Simulation summary

When the reaction H2* → 2 H* on Ru/Si-terminated CsCl-type RuSi(110) precovered with 8.2 Cl per nm² (simulation cell of 0.97 nm² in the surface plane) is calculated with rev-vdW-DF2 (remark: this method missed its lab check on clean surfaces' barriers; the surface itself rearranges; the layer rearranges into a lower form than its reference; the layer has a lower arrangement that the search missed; the search may have missed a lower arrangement of the layer), the reverse activation energy relative to the separately adsorbed products is 0.39 eV.
We ran r2SCAN+rVV10//rev-vdW-DF2 on MoOCl4* → MoOCl3* + Cl* on Mo(110) precovered with 10.7 O/nm² (simulation cell of 1.12 nm² in the surface plane) (remark: the same calculation in rev-vdW-DF2 missed its lab check on clean surfaces' barriers; the layer rearranges into a higher form than its reference, and a lower one may exist; an adsorbed state may be short-lived; it may split as it lands; a ligand has nearly left the adsorbed molecule; the layer has a lower arrangement that the search missed; the barrier may be far too high, as the path may not begin at the reactant's lowest pose; a lower path, on which other bonds change too, may exist) and found that its reverse activation energy relative to the separately adsorbed products is 2.23 eV.
We ran r2SCAN+rVV10//rev-vdW-DF2 on Cl loss from adsorbed SiHCl3 to give SiHCl2* and Cl* on the Ni/Si termination of NiSi(111) after preadsorption of 8.6 CO/nm² (simulation cell of 1.16 nm² in the surface plane) (remark: the same calculation in rev-vdW-DF2 missed its lab check on clean surfaces' barriers; the surface itself rearranges; the layer rearranges into a higher form than its reference, and a lower one may exist; the barrier may be too high, as the path starts above the reactants' lowest state; further bonds break past the saddle) and found that its reverse activation energy relative to the separately adsorbed products is 2.68 eV.
We ran optB88-vdW//rev-vdW-DF2 on the reaction Si3H8* + F* → SiH3SiH2SiH2* + HF* on Si-terminated IrSi(011) (axes b < a < c) precovered with 5.1 F per nm² (simulation cell of 1.57 nm² in the surface plane) (remark: the same calculation in rev-vdW-DF2 missed its lab check on clean surfaces' barriers; the barrier may be too high, as the path starts above the reactants' lowest state; the layer rearranges into a higher form than its reference, and a lower one may exist; only an estimate, as no saddle converged; further bonds break past the saddle) and found that its reverse activation energy relative to the separately adsorbed products is 2.18 eV.